Pd3Ag(0001) surface (P63/mmc), 4.6 Å film; SOGGA; WF 5.14 eV
MnGaGe(001) surface (I4/mmm), 23.0 Å film; PBEsol; WF 4.78 eV
PuSb(110) surface (Fm-3m), 10.9 Å film; r2SCAN (remark: doubtful: the cell isn't fully relaxed); WF 3.77 eV
Pt, (10-10) thin film, about 10 Å thick, with Ir for the outermost Pt; HSE06; WF 5.71 eV
HfTiAg2(110) surface (P4mm), 7.1 Å film; mTASK; WF 3.80 eV
Mg3Y3CuZn2(10-10) surface (P-62m), 6.4 Å film; r2SCAN; WF 3.00 eV
AuIn2Sn2Sb(11-20) surface (R-3m), 5.4 Å film; PBEsol; WF 3.99 eV
ThIrBi (F-43m), (110) surface, 12.0 Å film; mTASK; WF 2.96 eV